With HSE06, we obtain for the CoCu3Sn6 (001) surface [P2_1/c, no. 14] (18.2 Å thick) a N(E) within ~0.2 eV of E_F of 0.353 states/eV per atom.

With HSE06, we obtain for Sr2Sn2Bi [Cmmm, no. 65] a N(E) within ~0.2 eV of E_F of 0.263 states/eV per atom.